Crystal, Symmetry, Case, Method, Mean distance to the closest neighbouring atom [angstrom], Distance from tin to the closest atom in its first coordination shell [angstrom], Largest Sn–ligand distance in the first coordination shell [angstrom]
trigonal Sn₂In₇, #162, "(11-20) plane strained biaxially by +1.6%, remaining dimensions unchanged", r2SCAN meta-GGA, 3.340, 3.339, 3.441